Calculations on V₂Ru₂PtAu₃ (Fmmm) with SevenNet-l3i5 (machine-learned potential) yield a formation energy of 0.07 eV per atom.
With rMS-RPBEl, we obtain for Ca3PIBr2 (P4/mmm) a formation energy of -1.65 eV per atom.
Calculations on Li₂RuCl₆ (R3̄) with PBEsol (remark: doubtful: it includes the strain energy of another functional's geometry) yield a formation energy of -1.15 eV per atom.
With rVV10, we obtain for CoZnI₃Br (P1) a volume of 35.1 Å³ per atom.
With PBEsol, we obtain for RuPt (P4/mmm) a density of states within about 0.2 eV of the Fermi level of 1.337 states/eV per atom and a mean Fermi velocity of 4.848 10⁵ m/s.
With LDA, we obtain for zinc blende gallium bismuthide a density of states within about 0.4 eV of the Fermi level of 0.103 states/eV per atom.
With r2SCAN, we obtain for L21 Co₂MnGa (uniaxial strain ε = +1.6% along [110]) a density of 8.738 g/cm³, a mean distance to the nearest neighbour of 2.454 Å, a shortest distance from Ga to its first shell of neighbours of 2.453 Å, a longest distance from Ga to its first shell of neighbours of 2.476 Å and a mean transverse strain of -0.398 %.
Calculations on SrOs₂O₆ (P3̄1m) (biaxially strained by +1.5% in the (0001) plane, cell otherwise fixed) with LDA yield a computed band gap of 0.00 eV.